Formula	Case	Theory	Remark	Plane-resolved DOS at E = EF in cation plane no. 1 [per eV per cation]	Plane-resolved DOS at E = EF in cation plane no. 2 [per eV per cation]	Plane-resolved DOS at E = EF in cation plane no. 3 [per eV per cation]	Plane-resolved DOS at E = EF in cation plane no. 4 [per eV per cation]	Plane-resolved DOS at E = EF in cation plane no. 5 [per eV per cation]	Plane-resolved DOS at E = EF in cation plane no. 6 [per eV per cation]
wurtzite Al0.67Sc0.33N(0001) film sandwiched between two Pt(111) electrodes under short-circuit boundary conditions	8 cation planes thick, ordered alloy with zigzag chains of the rarer cation, fcc Pt strained to fit the film, abrupt single-domain model, with Ti in place of the metal of the electrode's first plane at its top interface, polarized away from the top interface, planes counted from the interface that the polarization points away from	r2SCAN+rVV10	not checked against measurements; an electrode reconstructed	0.13	0.011	0.0015	0.00015	0.00023	0.00056
a shorted capacitor of polar (Pca21) ZrO2 (001) between Ti-ended TiN(111) electrodes	8 cation planes thick, rock-salt TiN strained to fit the film, abrupt single-domain model, polarization counted from cubic fluorite, with 1 O removed for each outermost cation at its top interface, polarized away from the top interface, planes counted from the interface that the polarization points away from	r2SCAN+rVV10	not checked against measurements	0.36	0.025	0.0027	0.00049	0.0017	0.022
a shorted capacitor of wurtzite Al0.67Sc0.33N (0001) between Ni(111) electrodes	8 cation planes thick, ordered alloy with zigzag chains of the rarer cation, fcc Ni strained to fit the film, abrupt single-domain model, planes counted from the interface that the polarization points away from	r2SCAN+rVV10	not checked against measurements	0.017	0.0028	0.00034	9.7e-05	0.00030	0.0014
MFM capacitor at V = 0 (film: Pca21 Hf0.5Zr0.5O2 (001), both electrodes: TiN (111) with Ti termination)	8 cation planes thick, ordered alloy, rock-salt TiN strained to fit the film, abrupt single-domain model, polarization counted from cubic fluorite, with La in place of all the outermost cations and 1/2 O removed for each outermost cation at its top interface, polarized away from the top interface, planes counted from the interface that the polarization points away from	r2SCAN+rVV10	not checked against measurements; the film became distorted at an interface	0.087	0.0037	0.00032	6.1e-05	0.00047	0.0077
shorted capacitor of tetragonal (P4mm) BaTiO3 (001) on SrO-ended SrRuO3(001) and under Ir(001)	17 cation planes thick, ending in TiO2, cubic perovskite SrRuO3 and fcc Ir strained to fit the film, abrupt single-domain model, polarized away from the top interface, planes counted from the interface that the polarization points away from	r2SCAN+rVV10	not checked against measurements	0.16	0.0053	0.0089	0.00016	0.00057	7.4e-06
a shorted capacitor of wurtzite Zn0.67Mg0.33O (0001) between N-ended MoN(0001) electrodes	8 cation planes thick, ordered alloy with zigzag chains of the rarer cation, NiAs-type MoN strained to fit the film, abrupt single-domain model, planes counted from the interface that the polarization points away from	r2SCAN+rVV10	not checked against measurements; an electrode reconstructed	0.24	0.38	0.094	0.027	0.0091	0.0072